DFT results

* zirconium titanium hafnium nitride ZrTiHfN3 (Imm2, no. 44), in the ZrTiNbN3 lattice: DFT-PBEsol density of states within about 0.2 eV of the Fermi level 0.368 states/eV per atom, Drude plasma energy (mean over directions) 7.773 eV, resistivity times mean free path, ρλ (mean over directions) 6.883 10⁻¹⁶ Ω m²
* CN (Pnnm, no. 58), +1% [010] uniaxial strain, lateral dimensions fixed: WC computed smallest direct gap 4.728 eV
* CdZn5Se6 (P3m1): DFT-r2SCAN density 5.330 g/cm³, mean distance to the nearest neighbour 2.468 Å, lattice constant a 4.046 Å, lattice constant c 20.07 Å, mean distance from the Se site to its 4 nearest neighbours 2.490 Å
* La2C2N4ClF (Pm, no. 6): DFT-r2SCAN lattice constant a 5.408 Å, lattice constant b 3.897 Å, lattice constant c 7.306 Å, density 4.468 g/cm³, mean distance to the nearest neighbour 1.786 Å, β of the conventional cell 95.47 °
* ordered ZrTaAl0.75Ga0.25 (Amm2, no. 38): HSE12+SOC density of states within about 0.4 eV of the Fermi level 0.594 states/eV per atom
* MoRu3 intermetallic (P63/mmc, no. 194): DFT-HSE06 volume 13.7 Å³/atom
* zinc hafnium oxide Zn2HfO4 (Fd-3m, no. 227): DFT-PBEsol formation energy -2.24 eV/atom
* francium scandium selenide FrScSe2 (R-3m, no. 166): MS0 volume 30.4 Å³/atom
* titanium molybdenum nitride Ti3MoN4 (P-6m2, no. 187): DFT-PBEsol elastic constant C33 828.0 GPa, elastic constant C44 173.0 GPa, Poisson's ratio (Hill average) 0.242, longitudinal speed of sound in a polycrystal 9.331 km/s, transverse speed of sound in a polycrystal 5.442 km/s, elastic Debye temperature 846.9 K
* VCu2 intermetallic (Cmcm, no. 63), in the VAu2 lattice: DFT-HSE06 (remark: doubtful: the cell isn't fully relaxed) density of states within about 0.4 eV of the Fermi level 0.308 states/eV per atom, spin polarisation near the Fermi level -16.64 %, largest spin moment on one atom 2.804 μB
* SnGe5S2Te4 (Cm), +2% uniaxial strain along [100]: PET-MAD-S 1.6 (machine-learned potential) lowest optical phonon at the zone centre (negative if imaginary) 38.28 cm⁻¹
* ordered RhAsSe0.5S0.5 (P21, no. 4): DFT-PBEsol (remark: doubtful) hole mass (harmonic mean over directions) 0.369 m_e
* Zn4Au4InMgBa2 (C2/m, no. 12): vdW-DF2 (remark: doubtful: it includes the strain energy of another functional's geometry) formation energy -0.48 eV/atom
* Mn2YGeSi (I4mm, no. 107): SevenNet-0 (machine-learned potential) lowest optical phonon at the zone centre (negative if imaginary) 131.3 cm⁻¹
* molybdenum arsenide MoAs (P-6m2, no. 187), uniaxial strain ε = -3% along [0001]: DFT-r2SCAN density of states within about 0.2 eV of the Fermi level 0.496 states/eV per atom, mean Fermi velocity 5.028 10⁵ m/s, Drude plasma energy (mean over directions) 4.867 eV, Drude plasma energy (in the basal plane) 4.670 eV, Drude plasma energy (along c) 5.240 eV, resistivity times mean free path, ρλ (mean over directions) 12.20 10⁻¹⁶ Ω m²
* Ga5As3Se3 (Pmm2, no. 25): DFT-PBEsol formation energy -0.42 eV/atom
* Sc2GeSi2 (P4/mbm, no. 127): MACE-MPA-0 (machine-learned potential) formation energy -0.58 eV/atom
* Sn3Si3GeC3 (Cm, no. 8): MACE-MPA-0 (machine-learned potential) volume 17.2 Å³/atom
* RuSe2 (C2/m), +1.2% shear strain between [001] and [010]: rVV10 (remark: without LO-TO splitting) highest zone-center phonon frequency 298 cm-1
* AuPS2 (Cm, no. 8): OFR2 computed smallest direct gap 0.794 eV
* Fe5Ga intermetallic (Cmmm, no. 65), +1.6% biaxial strain parallel to (001): DFT-r2SCAN net magnetic moment 2.19 μB/atom
* ordered Mg0.25Zn0.75S0.5Se0.5 (Pm, no. 6): DFT-PBEsol volume 21.6 Å³/atom
* ordered Ga0.2Al0.8N (Imm2, no. 44): PET-OMat-S+D3(BJ) (machine-learned potential) bulk modulus 195 GPa
* sodium molybdenum chloride NaMoCl6 (R-3, no. 148), uniaxial strain ε = +3% along [0001]: OFR2 volume 24.2 Å³/atom
* ZrCo2Sn intermetallic (I4/mmm, no. 139): DFT (LDA) density of states within about 0.4 eV of the Fermi level 0.763 states/eV per atom, spin polarisation near the Fermi level -18.90 %, largest spin moment on one atom 0.822 μB
* hafnium iridium antimonide HfIrSb (F-43m, no. 216), in the TiIrSb lattice: DD-RSH-CAM computed smallest direct gap 2.405 eV
* lanthanum oxide La2O3 (R-3c, no. 167): DFT-r2SCAN formation energy -3.63 eV/atom; vs measured: La2O3 (hexagonal, P-3m1): formation enthalpy -428.7 kcal/mol (298.15 K)
* ordered Ba0.8Ca0.2Se (I4/mmm, no. 139): DFT-PBEsol volume 33.4 Å³/atom
* Hf5In intermetallic (P-62m, no. 189): DFT-HSE06 volume 22.4 Å³/atom
* lead tin sulfide Pb3SnS4 (R-3m, no. 166), +2.4% biaxial strain parallel to (0001): SevenNet-0 (machine-learned potential) energy relative to the unstrained cell 5.690 meV/atom, mean in-plane stress, positive in tension 1.433 GPa
* KSbTe2 (R3m): DFT-PBEsol (remark: doubtful) static dielectric constant 35.3
* BaCaMg2 (P4/mmm): DFT-HSE06 volume 36.5 Å³/atom